Simulation summary

Crystal, Space group, Case, Method, Result
PdSn4, No. 68, keeping the AuSn4 lattice, r²SCAN, average DOS within approximately ±0.2 eV of the Fermi level 0.374 states/eV per atom
Ga2AlAs3, No. 156, (0001)-plane biaxial strain: +2.4%, HSE06, min. optical phonon freq. at Γ (imag. as negative) 41.02 cm^-1
ordered Hg0.25Mg0.75Te, No. 38, -2% [001] uniaxial strain, r²SCAN, min. optical phonon freq. at Γ (imag. as negative) 24.84 cm^-1; mean high-frequency relative permittivity 6.387; orientationally averaged refractive index in the long-wavelength limit 2.527
Na2LiRhCl6, No. 146, -, DD-r2SCANH, theoretical minimum direct band gap 5.580 eV